Calculated properties

Task: estimate the DFT-r2SCAN result for Zn₃Se₂O (space group Cmc2₁).
Answer: mean distance from Se to its 4 nearest neighbours 2.455 Å

Q: What does DFT-HSE06 give for LiAgAl₂TeSe₃ (space group Cm)?
A: The mean distance from Se to its 4 nearest neighbours is 2.513 Å and the mean distance from Te to its 4 nearest neighbours is 2.678 Å.

Q: What does DFT-r2SCAN give for CuAlSSe (space group Cc)?
A: The mean distance from Se to its 4 nearest neighbours is 2.416 Å.

Q: What does DFT-r2SCAN give for Y₄Te₃SeF₄ (space group Cm)?
A: The mean distance from Se to its 4 nearest neighbours is 2.868 Å and the mean distance from Te to its 4 nearest neighbours is 3.028 Å.

Q: What does DFT-r2SCAN give for ordered CoPSe₀.₅S₀.₅ (space group P2₁)?
A: The mean distance from Se to its 4 nearest neighbours is 2.330 Å and the mean distance from S to its 4 nearest neighbours is 2.278 Å.

Task: estimate the DFT-r2SCAN result for Li₂CdSiSe₂STe (space group Cm).
Answer: mean distance from Se to its 4 nearest neighbours 2.517 Å and mean distance from S to its 4 nearest neighbours 2.395 Å

Q: What does DFT-r2SCAN give for diyttrium triselenide (Y₂Se₃) (space group C2/c)?
A: The mean distance from Se to its 4 nearest neighbours is 2.860 Å.

Q: What does DFT-HSE06 give for ordered Mg₀.₂Zn₀.₈Se₀.₆Te₀.₄ (space group Cm)?
A: The mean distance from Se to its 4 nearest neighbours is 2.514 Å.

Task: estimate the DFT-HSE06 result for ordered Cd₀.₆Zn₀.₄Se₀.₂S₀.₆Te₀.₂ (space group Cm).
Answer: mean distance from Se to its 4 nearest neighbours 2.537 Å and mean distance from S to its 4 nearest neighbours 2.487 Å

Q: What does DFT-HSE06 give for Cu₂CdSiSe₂Te₂ (space group C2)?
A: The mean distance from Se to its 4 nearest neighbours is 2.476 Å.